Computed values

1. Ru<sub>3</sub>Nb<sub>2</sub>Sc (space group No. 123): r2SCAN per-atom electron population of the occupied Sc(3d) states 1.8, centre of gravity of the occupied Sc 3d states with respect to the Fermi energy -2.69 eV, per-atom electron population of the occupied Nb(4d) states 4.0, centre of gravity of the occupied Nb 4d states with respect to the Fermi energy -3.56 eV, per-atom electron population of the occupied Ru(4d) states 7.3, centre of gravity of the occupied Ru 4d states with respect to the Fermi energy -3.24 eV
2. Sn<sub>4</sub>AlPd<sub>3</sub>La<sub>2</sub> (space group No. 115): r2SCAN unscreened intraband plasma energy 4.01 eV, lowest principal unscreened plasma frequency 2.73 eV, first (lowest) plasmon energy 12.92 eV, solar absorptivity of the opaque material 46 %, visible transmittance T<sub>vis</sub> at a film thickness of 10 nm 26 %, bandwidth of hyperbolic dispersion 0.00 eV
3. CdSnAsP (space group Cc): r2SCAN+rVV10 elastic constant C<sub>44</sub> 39.0 GPa, elastic constant C<sub>55</sub> 39.0 GPa, elastic constant C<sub>66</sub> 18.5 GPa, elastic constant C<sub>15</sub> -0.5 GPa, elastic constant C<sub>25</sub> 0.9 GPa, elastic constant C<sub>35</sub> -0.4 GPa
4. Zn<sub>2</sub>AgIr (space group No. 123): r2SCAN ⟨V<sub>Bader</sub>⟩(Ir) 19.5 Å^3, ⟨V<sub>Bader</sub>⟩(Ag) 15.8 Å^3, ⟨V<sub>Bader</sub>⟩(Zn) 10.9 Å^3
5. Sn<sub>4</sub>RhFe (space group No. 97): r2SCAN per-atom electron population of the occupied Fe(3d) states 6.8, centre of gravity of the occupied Fe 3d states with respect to the Fermi energy -2.73 eV, per-atom electron population of the occupied Rh(4d) states 8.5, centre of gravity of the occupied Rh 4d states with respect to the Fermi energy -3.03 eV, per-atom electron population of the occupied Sn(5s) states 1.5, centre of gravity of the occupied Sn 5s states with respect to the Fermi energy -7.36 eV
6. NH4BePO4 (space group Pna21): r2SCAN elastic constant C<sub>44</sub> 56.0 GPa, elastic constant C<sub>55</sub> 28.8 GPa, elastic constant C<sub>66</sub> 56.8 GPa
7. MoK<sub>2</sub>Br<sub>6</sub> (space group No. 87): HSE06 max. abs. magnetic moment per Mo atom (within atomic spheres) 1.53 μ_B
8. Mn2Pd5Si (space group Pbam): r2SCAN mean atoms-in-molecules (AIM) charge on Mn 0.95 e, mean atoms-in-molecules (AIM) charge on Pd -0.51 e, mean atoms-in-molecules (AIM) charge on Si 0.66 e
9. C12H17N3O2 (space group P-1): r2SCAN+rVV10 n-type DOS effective mass 5.0 m₀, conduction-band effective DOS at 300 K 2.8e+20 per cm³, energy separation between the two lowest conduction bands 0.19 eV, effective mass of holes 16 m₀, m<sub>h</sub>* (DOS) 10 m₀, effective density of states in the valence band at 300 K 8.4e+20 per cm³
10. Ga<sub>2</sub>Pd<sub>4</sub>MnCr (space group No. 123): r2SCAN optical absorption per unit volume of a small spherical particle in water between 400 and 700 nm 16 μm²/μm³, optical absorption per unit volume of a small spherical particle in water between 700 and 1350 nm 5.3 μm²/μm³
11. InYBaO<sub>4</sub> (space group No. 14): r2SCAN bulk/shear modulus ratio 2.33, longitudinal acoustic velocity 5.62 km s⁻¹, sound velocity v<sub>T</sub> (shear mode) 2.94 km s⁻¹, Debye velocity 3.28 km s⁻¹, Θ<sub>D</sub> 393 K, κ<sub>L</sub>,min 1.0 W m⁻¹ K⁻¹
12. Ag3Mn4ZrO12 (space group Im-3): r2SCAN+U Ag-4d N(E<sub>F</sub>) per eV per Ag atom 0.12, Mn-3d N(E<sub>F</sub>) per eV per Mn atom 0.39, Zr-4d N(E<sub>F</sub>) per eV per Zr atom 0.039, O-2p N(E<sub>F</sub>) per eV per O atom 0.11
13. FeNiSe<sub>4</sub> (space group No. 12): r2SCAN+rVV10 minimum Ni–Se interatomic distance 2.38 Å, minimum Fe–Se interatomic distance 2.39 Å
14. FeScIn2O6 (space group R3): r2SCAN+U minimum Fe–O interatomic distance 1.99 Å, minimum Sc–O interatomic distance 2.05 Å, minimum In–O interatomic distance 2.12 Å
15. Cr<sub>4</sub>ZrSc (space group No. 119): r2SCAN magnetic moment 0.00 Bohr magnetons per atom
16. MoNb<sub>2</sub>Ti<sub>4</sub> (space group No. 2): r2SCAN worst-axis resistivity scaling figure of merit ρ<sub>0</sub> × λ 14.2 ×10⁻¹⁶ Ω m²